crystal & symmetry & case & method & result \\
\hline
HfMoCN & P3m1 & Zr substituting for Hf, 1 in 9 & DFT-r2SCAN & density of states within about 0.4 eV of the Fermi level 0.368 states/eV per atom \\
Bi4SbAs3 & R3m & - & RPBE+D3 & density of states within about 0.4 eV of the Fermi level 0.149 states/eV per atom \\
NbTi$_{3}$Si$_{3}$Ge & Pm & H$_\text{i}^{×}$, supercell of 32 atoms & DFT-r2SCAN & density of states within about 0.4 eV of the Fermi level 0.487 states/eV per atom \\
Ti$_{3}$C$_{2}$Si MAX phase & - & N$_\text{C}$, 1 of 16 replaced & DFT-r2SCAN & density of states within about 0.4 eV of the Fermi level 0.307 states/eV per atom \\
MnNiP & P$\bar{6}$2m & - & DFT-PBE & density of states within about 0.4 eV of the Fermi level 0.633 states/eV per atom; spin polarisation near the Fermi level -48.27 %; largest spin moment on one atom 2.295 μB \\
In$_{3}$PSb$_{2}$ & P3m1 & Pb$_\text{In}$ (next to 4 Sb), 1 of 12 replaced & PBE+D3(BJ) & density of states within about 0.4 eV of the Fermi level 0.136 states/eV per atom \\
ordered Ta$_{0.5}$Nb$_{0.5}$N & P$\bar{6}$ & - & DFT-PBEsol & density of states within about 0.4 eV of the Fermi level 0.119 states/eV per atom \\
ordered Zr$_{1.5}$Ti$_{0.5}$N & Amm2 & V$_\text{Zr}^{×}$ (site 1 of 2), supercell of 24 atoms & DFT-r2SCAN & density of states within about 0.4 eV of the Fermi level 0.573 states/eV per atom \\
NbSi$_{3}$C$_{4}$ & P3m1 & B$_\text{C}$ (site 2 of 4), 1 of 16 replaced & BLYP & density of states within about 0.4 eV of the Fermi level 0.270 states/eV per atom \\
NbWTi2O8 & No. 6 & - & r2SCAN+rVV10 & density of states within about 0.4 eV of the Fermi level 0.406 states/eV per atom \\
GaAs & P$\bar{3}$m1 & V$_\text{Ga}^{×}$, supercell of 36 atoms & DFT-PBE & density of states within about 0.4 eV of the Fermi level 0.516 states/eV per atom \\
MoVS$_{2}$Se$_{2}$ & P$\bar{6}$m2 & v$_\text{V}^{×}$, supercell of 24 atoms & PBE+D3(BJ) & density of states within about 0.4 eV of the Fermi level 0.469 states/eV per atom; net spin moment of the cell 0.002 μB; largest spin moment on one atom 0.001 μB \\